Formula & Symmetry & System & Functional & Remark & Result \\
\hline
orthorhombic AgInS$_2$ & - & H interstitial (H$_{i}$), growth conditions giving the lowest defect formation energy & r²SCAN with HSE06 band edges & - & energy of defect formation with the Fermi level at the gap centre 0.98 eV \\
(0 1 $\bar{4}$) NbSbF$_{10}$ surface & P$\bar{1}$ & terminated by 4 F (out of 7 F) over 3 F (out of 7 F) and Nb$_2$Sb$_2$F$_6$, from the bulk band edges & DFT-HSE06 & - & ionization potential 12.15 eV \\
Ti$_2$V$_2$O$_7$ & P1 & random alloy & r²SCAN+U & - & ΔH$_{mix}$ -65.9 meV atom⁻¹; interaction parameter Ω -0.725 eV per shared site; net spin magnetic moment per atom 0.36 μB/atom; calculated density 4.46 g cm⁻³; V/V$_{Vegard}$ − 1 0.2 % \\
Sc$_2$Te$_3$ & R$\bar{3}$m & - & r²SCAN+rVV10 & - & exfoliation energy 18.6 meV Å⁻²; layer exfoliation energy (ΔE$_{exf}$) 55 meV atom⁻¹; monolayer ionization energy 5.65 eV \\
(0 0 1) Ba$_2$Cu$_2$CoO$_2$S$_2$ surface & I4/mmm & terminated by half a plane of Cu over S, from the bulk band edges & DFT-r2SCAN & - & ionization potential 5.04 eV \\
Sn2TeS3 & C2/m & interstitial H & DFT-HSE06 & - & (+1/0) defect level above the top of the valence band 1.03 eV; donor ionization energy (+1/0) 0.03 eV \\
Cu13Ge3MoS16 & P-43n & (111) surface, ending in Mo over 16 S and, on the other side, ending in Cu13Ge3 over 16 S & DFT-r2SCAN & - & surface energy averaged over both terminations 0.66 J m-2; directionally averaged mean tensile surface stress f 0.1 N/m \\
antiperovskite Ca$_3$BiN & - & antisite N on the Bi sublattice (NBi), growth conditions giving the lowest defect formation energy & r²SCAN with HSE06 band edges & - & energy of defect formation with the Fermi level at the gap centre 2.18 eV \\
(1 0 0) A15 Ta$_3$Sb surface & - & terminated by Ta$_2$Sb over Ta and, on the other side, terminated by Ta over Ta$_2$Sb & DFT-r2SCAN & - & surface energy averaged over both terminations 2.41 J m-2; directionally averaged mean tensile surface stress f 2.0 N/m \\
orthorhombic Sr$_2$Si & Pnma & La substitutional on Sr (LaSr), 4c position, (x, y, z) = (0.15, 0.25, 0.58), growth chemical potentials minimizing the defect's E$_{form}$ & r²SCAN with HSE06 band edges & further charges may be stable & charge-state +1 formation energy (E$_F$ at the VB maximum) -0.62 eV; charge-state 0 formation energy (E$_F$ at the VB maximum) 0.19 eV \\
CaAu$_2$O$_4$ & I4$_1$/a & H interstitial (H$_{i}$), atomic chemical potentials pinned by the products of host decomposition & r²SCAN with HSE06 band edges & - & energy of defect formation with the Fermi level at the gap centre 1.38 eV \\
BiScO$_3$ & R3c & missing Sc atom (VSc), growth conditions giving the lowest defect formation energy & r²SCAN with HSE06 band edges & - & charge-state +1 formation energy (E$_F$ at the VB maximum) 3.12 eV; charge-state -3 formation energy (E$_F$ at the VB maximum) 7.43 eV \\
1T-SnS$_2$ & - & neutral missing S atom (VS), S-rich & r²SCAN+rVV10 & - & defect formation energy without geometry optimisation 2.68 eV; variation of the total magnetic moment 0.0 μB \\
MgGa$_2$Se$_2$S$_2$ & R$\bar{3}$m & antisite Mg on the Ga sublattice (MgGa) & DFT-HSE06 & - & (+1/-1) defect level above the top of the valence band 0.75 eV; (+1/-1) defect level below the bottom of the conduction band 1.63 eV \\
BaB$_2$Se$_4$ & Cccm & antisite B on the Se sublattice (BSe), 8l site at (0.25, 0.89, 0) & DFT-HSE06 & - & (+1/0) defect level above the top of the valence band 1.80 eV; donor ionization energy (+1/0) 0.74 eV \\
Sr$_3$Ga$_2$P$_4$ & C2/c & antisite Ga on the P sublattice (GaP), 8f (0.12, 0.32, 0.02) & r²SCAN with HSE06 band edges & - & FWHM at 300 K of the luminescence from electron capture by a centre of charge 0 0.33 eV \\
Sb8Se3S9 & P-1 & (001) surface, ending in Se over S, 2 Sb, 2 S and 2 S, from the bulk band edges & DFT-HSE06 & - & ionization potential 5.70 eV \\
Fe2TiSi & Fm-3m & Fe vacancy, in the growth that favours it most & r²SCAN with HSE06 band edges & further charges may be stable & charge-state -2 formation energy (E$_F$ at the VB maximum) 2.16 eV \\
(0 0 1) CsTbSiS$_4$ surface & P2$_1$2$_1$2$_1$ & terminated by Cs over S, from the bulk band edges & DFT-HSE06 & 4f levels left out & EA 0.46 eV \\
(0001) YAl$_2$Si$_2$ surface & P$\bar{3}$m1 & terminated by Al over Si & DFT-r2SCAN & - & outward relaxation of surface Al atoms relative to the slab center -0.12 Å \\
NaCa$_2$IO$_6$ & P2$_1$/c & missing Ca atom (VCa) & r²SCAN with HSE06 band edges & - & FWHM at 300 K of the luminescence from electron capture by a centre of charge -1 0.78 eV \\
Ca5(BO3)3F & Cm & O on F's site, in the growth that favours it most & r²SCAN with HSE06 band edges & further charges may be stable & charge-state 0 formation energy (E$_F$ at the VB maximum) 0.86 eV; charge-state -1 formation energy (E$_F$ at the VB maximum) 2.65 eV \\
LiRuIn2 & Fm-3m & (110) surface, ending in LiRuIn2 over LiRuIn2 & DFT-r2SCAN & - & electron work function 4.24 eV \\
Ba(AsF$_6$)(BF$_4$) & Pnma & (0 0 1) surface, terminated by half a plane of F over 2 F, As, half a plane of F and 2 F & DFT-r2SCAN & - & γ$_{surf}$ 0.30 J m-2 \\